Calculated properties

With r2SCAN+rVV10 with HSE06 band edges, we obtain for the LuTaO4(11-1)/Ca4Sb2O(001) heterojunction a valence-band edge of the film above that of the substrate of -4.44 eV and a conduction-band edge of the film above that of the substrate of -0.09 eV.
With r2SCAN+rVV10 with HSE06 band edges, we obtain for the CaTiO3(001)/CuInS2(110) heterojunction a valence-band edge of the film above that of the substrate of -2.53 eV and a conduction-band edge of the film above that of the substrate of 0.21 eV.
Calculations on the CuGaSe2(101)/MgGeP2(101) heterojunction, fit 2 with HSE06 (remark: this method missed its lab check) yield a valence-band edge of the film above that of the substrate of -0.10 eV and a conduction-band edge of the film above that of the substrate of -0.81 eV.
Calculations on the BeO(11-20)/BP(110) heterojunction with r2SCAN+rVV10 with HSE06 band edges yield a valence-band edge of the film above that of the substrate of -4.06 eV and a conduction-band edge of the film above that of the substrate of 3.58 eV.
Calculations on the AlNbO4(001)/Nd2O2Te(101) heterojunction with r2SCAN+rVV10 with HSE06 band edges (remark: 4f levels left out) yield a valence-band edge of the film above that of the substrate of -4.37 eV and a conduction-band edge of the film above that of the substrate of -1.43 eV.
With r2SCAN+rVV10 with HSE06 band edges, we obtain for the AlInP2(100) [zincblende (110)]/GaF3(10-14) heterojunction a valence-band edge of the film above that of the substrate of 5.71 eV and a conduction-band edge of the film above that of the substrate of 0.14 eV.
With r2SCAN+rVV10 with HSE06 band edges, we obtain for the CaMg2Bi2(0001)/ZnAl2O4(100) heterojunction a valence-band edge of the film above that of the substrate of 4.52 eV and a conduction-band edge of the film above that of the substrate of -0.95 eV.
Calculations on the rhombohedral Ga2O3(0001)/cubic GeTe(111) heterojunction with r2SCAN+rVV10 with HSE06 band edges yield a valence-band edge of the film above that of the substrate of -4.02 eV and a conduction-band edge of the film above that of the substrate of 0.33 eV.
Calculations on the BeTe(110)/CuInS2(110) heterojunction, fit 3 with r2SCAN+rVV10 (remark: this method missed its lab check) yield a valence-band edge of the film above that of the substrate of -0.09 eV and a conduction-band edge of the film above that of the substrate of 1.59 eV.
Calculations on the GaSb(100)/CaGa2As2(11-20) heterojunction with r2SCAN+rVV10 with HSE06 band edges yield a valence-band edge of the film above that of the substrate of -0.49 eV and a conduction-band edge of the film above that of the substrate of -0.28 eV.
With r2SCAN+rVV10 with HSE06 band edges, we obtain for the BaCu2O2(001)/BeS(110) heterojunction a valence-band edge of the film above that of the substrate of 1.01 eV and a conduction-band edge of the film above that of the substrate of -0.48 eV.
With r2SCAN+rVV10 with HSE06 band edges, we obtain for the Te(10-10)/HfSiO4(100) heterojunction a valence-band edge of the film above that of the substrate of 3.59 eV and a conduction-band edge of the film above that of the substrate of -3.29 eV.